Calculated properties

* orthorhombic Ni2Cu2AlIn2 (Amm2, No. 38): r2SCAN+rVV10 DOS within ~0.4 eV of EF 0.371 states/eV per atom
* tetragonal CaLa5 (P4/mmm, No. 123): GGA-PBEsol DOS within ~0.4 eV of EF 1.521 states/eV per atom
* cubic ZrAuCu4 (F-43m, No. 216), neutral antisite copper on the zirconium sublattice (Cu(Zr)), 24-atom simulation cell: GGA-PBEsol DOS within ~0.4 eV of EF 0.460 states/eV per atom
* monoclinic TaMo3Si2Ge6 (Pm, No. 6): r²SCAN DOS within ~0.4 eV of EF 0.210 states/eV per atom
* hexagonal Y3Rh9Sn3Si2 (P-62m, No. 189), neutral missing rhodium atom (v(Rh)) (12-fold site), 34-atom simulation cell: r2SCAN+D3(BJ) DOS within ~0.4 eV of EF 0.305 states/eV per atom
* Rh4InSe8 (F-43m), I substituting for Se (3-fold site), 12.5% I: HSE DOS within ~0.4 eV of EF 0.040 states/eV per atom
* triclinic MoSi3C4 (P1, No. 1), neutral missing carbon atom (v(C)) (site 1 of 4), 32-atom simulation cell: GGA-PBEsol (remark: doubtful: the cells may differ in a second way, such as a distortion that only some of them made, so their differences needn't come from the stated change) DOS within ~0.4 eV of EF 0.337 states/eV per atom
* hexagonal Ti2Sn (P6_3/mmc, No. 194), beryllium on the tin site (Be(Sn)), 1 of 12 replaced: HSE (remark: doubtful: the average over energy may be far from the value at the Fermi level itself, and can even change the other way) DOS within ~0.4 eV of EF 0.478 states/eV per atom
* rhombohedral Co4NiCu3 (R-3m, No. 166): r²SCAN DOS within ~0.4 eV of EF 0.800 states/eV per atom, DOS spin polarization near EF -66.11 %, largest atomic spin magnetic moment 1.921 μ_B
* cubic ZrCrNi4 (F-43m, No. 216), neutral antisite nickel on the zirconium sublattice (Ni(Zr)), 24-atom simulation cell: MS1 (remark: not the ground state) DOS within ~0.4 eV of EF 0.924 states/eV per atom, DOS spin polarization near EF -7.35 %, M_tot per cell 21.55 μ_B, largest atomic spin magnetic moment 3.385 μ_B
* SrAgO2 (P4/mmm), N substituting for O, 1 in 16: r²SCAN DOS within ~0.4 eV of EF 0.296 states/eV per atom
* orthorhombic TiRh2Al8 (Immm, No. 71): MS-PBEl DOS within ~0.4 eV of EF 0.348 states/eV per atom
* rhombohedral Sc3HfPd4 (R-3m, No. 166), niobium on the hafnium site (Nb(Hf)), 1 of 4 replaced: r2SCAN+SOC DOS within ~0.4 eV of EF 0.747 states/eV per atom
* tetragonal Sc2TiZnN (P4/mmm, No. 123): r²SCAN DOS within ~0.4 eV of EF 0.500 states/eV per atom
* orthorhombic ordered Hf0.25Zr0.5Ti1.25N (Pmm2, No. 25), niobium on the titanium site (Nb(Ti)) (site 4 of 4), 1 of 15 replaced: r²SCAN DOS within ~0.4 eV of EF 0.472 states/eV per atom
* tetragonal RuPtAl2 (P4/mmm, No. 123), neutral antisite aluminum on the ruthenium sublattice (Al(Ru)), 32-atom simulation cell: r²SCAN DOS within ~0.4 eV of EF 0.216 states/eV per atom
* Ti2TaNbAl12 (P4/mmm), Hg substituting for Al (next to 8 Al and 4 Nb), 2.08% Hg: BEEF-vdW DOS within ~0.4 eV of EF 0.337 states/eV per atom
* T′-phase La2CuO4, cadmium on the lanthanum site (Cd(La)), 1 of 10 replaced: BEEF-vdW DOS within ~0.4 eV of EF 0.560 states/eV per atom
* cubic Ba2As (Fm-3m, No. 225), neutral missing barium atom (v(Ba)), 24-atom simulation cell: DFT-LDA DOS within ~0.4 eV of EF 0.742 states/eV per atom
* cubic Sc2Ir (Fd-3m, No. 227), ruthenium on the iridium site (Ru(Ir)), 1 of 8 replaced: TM DOS within ~0.4 eV of EF 0.815 states/eV per atom
* tetragonal ordered Mo0.5W0.5IrRh3Ni3 (I-42m, No. 121): GGA-PBEsol DOS within ~0.4 eV of EF 1.377 states/eV per atom, DOS spin polarization near EF -2.44 %, largest atomic spin magnetic moment 0.182 μ_B, ΔE_mix vs. P-4m2 MoIrRh3Ni3 and P-4m2 WIrRh3Ni3 -0.198 meV atom⁻¹
* trigonal Sc3Ir3Ge2Si (P31m, No. 157): WC DOS within ~0.4 eV of EF 0.346 states/eV per atom
* Hf6TiC5N2 (Cm), neutral N vacancy (next to 3 Hf and 3 Ti), 42-atom cell: HSE (remark: doubtful: the average over energy may be far from the value at the Fermi level itself, and can even change the other way) DOS within ~0.4 eV of EF 0.138 states/eV per atom
* cubic TiV2Ir (F-43m, No. 216), neutral antisite titanium on the vanadium sublattice (Ti(V)) (next to 4 Ir and 4 V), 32-atom simulation cell: r2SCAN+D3(BJ) DOS within ~0.4 eV of EF 0.856 states/eV per atom